DFT results

formula & symmetry & case & theory & average nearest-neighbour interatomic distance [angstrom] & distance between the top and bottom atomic planes of the slab [angstrom] & shortest interatomic distance [angstrom] \\
\hline
VCr intermetallic & Imma, no. 74 & (110) surface, 4.7 Å film & r2SCAN & 2.235 & 3.268 & 2.223 \\